Au4AgZn2Al (space group R-3m), neutral Au(Ag), 32-atom cell, from the pure elements by r²SCAN+SOC (remark: doubtful: it includes the strain energy of another functional's geometry) → defect formation energy 0.1 eV
SbBO3 (space group P-1), sheet, 1 layer by HSE06+D3(BJ) → calculated minimum direct band gap 5.177 eV, directionally averaged hole effective mass (harmonic mean) 0.863 m0
Ba3RaTe4 (space group Pm-3m) by HSE06 hybrid DFT → calculated band gap Eg 2.4 eV
CrPt6Ga (space group P4/mmm), Sn(Ga), 1 in 4 by r2SCAN meta-GGA → substitutional energy 0.4 eV
La2AgSi3 (space group Fmmm), Y(La) (next to 4 Ag and 8 Si), 1 in 8 by AM05 → DOS within ~0.4 eV of EF 0.405 states/eV per atom
Rb2K4SbBi (space group P-6m2), Ba(Rb) (next to 3 Bi and 6 K), 1 in 6 by AM05 (remark: doubtful) → substitutional energy -0.3 eV
Sc2Si3Ge3 (space group C2/m) by WC (remark: doubtful: it includes the strain energy of another functional's geometry) → formation energy -0.4 eV per atom
Hf4ZnAlN2 (space group P-6m2), neutral Al vacancy, 32-atom cell, from the pure elements by r²SCAN+SOC (remark: doubtful: it includes the strain energy of another functional's geometry) → defect formation energy 3.4 eV